Simulation summary

amorphous In-Ga-Zn oxide (In:Ga:Zn = 3:1:1), O atom (bonded to 3 In; to 4 In without the defect; 2.45 Å from the defect) at interstitial H (charge +1; as a hydroxyl; nearest metals In at 2.6 Å, In at 2.6 Å, In at 2.6 Å, Ga at 2.7 Å and In at 2.8 Å) by HSE06 on r2SCAN geometries (remark: such values missed their lab check; a learned potential made the glass; includes a lasting rearrangement of the glass) -> C_Q(¹⁷O) 4.34 MHz
In-Zn-O in the amorphous phase (In:Zn at. ratio 1:3), Zn atom (neighbours O at 1.86, 1.94, 1.97 and 2.06 Å; nearest metal In at 2.96 Å; 2.44 Å from the defect) at interstitial H (charge +1; as a hydroxyl; nearest metals Zn at 2.4 Å, Zn at 2.4 Å, Zn at 2.6 Å, Zn at 2.6 Å and In at 2.6 Å) by LAK ΔSCF on r2SCAN geometries (remark: not checked against measurements; a learned potential made the glass; without the cell's charged background, about 0.2 eV higher per unit of positive charge) -> Zn 2p chemical shift in binding energy, referenced to the average of all Zn sites in the defect-free film 0.09 eV
amorphous In-Ga-Zn-O (In:Ga:Zn = 2:3:1), In atom (bonded to 6 O; to 5 O without the defect; 3.56 Å from the defect) at an O vacancy with one H 2.1 Å away (charge -1; as H on metal; the missing O was bonded to 1 In and 2 Ga; the metals nearest to the vacant site are Ga at 1.6 Å, Ga at 1.6 Å, In at 2.3 Å, Ga at 3.5 Å and Ga at 3.8 Å) by r²SCAN (remark: such values missed their lab check, which had only other elements; a learned potential made the glass; metals trap two of the electrons, and in HSE06 such forms are almost never as stable as charge +1) -> C_Q(¹¹⁵In) -325 MHz, EFG tensor asymmetry 0.30
clean gold (111) surface, ordered monolayer of the thiol C11H24OS (R-SH → RS* + ½ H2, R = 11-hydroxyundecyl), 3.92 molecules per nm², 2 per cell by rev-vdW-DF2 (remark: this kind of calculation missed its lab check; without the metal adatoms that real thiolates bind; such changes were mostly too negative; without the herringbone reconstruction) -> work function shift relative to the uncoated surface -1.19 eV
hydroxylated monoclinic ZrO2(-111) (bridging OH density 4.5 nm⁻²), band of the symmetric Mo-O stretch of O bonded to Mo and Zr (one mode per cell) at the reacting site after the step O-H* + MoO2Cl2 → O-MoO2Cl* + HCl, 1.3 nm² cell by GGA-PBEsol (remark: the product may have lower forms) -> d_avg of the bonds involved in the stretching mode 1.760 angstrom
hydroxyl-terminated monoclinic HfO2(-111) with 2.3 terminal and 2.3 bridged OH per nm², band of the bend of OH bonded to two Hf (the 2nd highest in wavenumber of 6 such; one mode per cell) at the reacting site after the step O-H* + TaCl5 → O-TaCl4* + HCl, 1.3 nm² cell by GGA-PBEsol (remark: not checked against measurements; the product may have lower forms; rough, from few k-points) -> total in-plane IR intensity per cell (both components added) 120 km/mol
vacant O site near the boundary between non-crystalline La2O3 and non-crystalline SiO2, 0.3 Å into the amorphous SiO2 from interface 1, total charge 0, reaction: the O vacancy + H2 → 2 H on its cations by RPBE (remark: one path at one site in one model; the H2 is bound to the site; the start is hardly a minimum; not checked against measurements) -> forward activation energy 0.06 eV, ΔE_rxn -0.70 eV
Al6Re in Cmcm, 0.2 at.% excess Re by r2SCAN + dilute-defect thermodynamics (remark: this method missed its lab check on diffusion in compounds; a lower path may exist) -> effective activation energy for Re interstitial-mediated diffusion along the a axis at 300 °C (formation + migration) 2.31 eV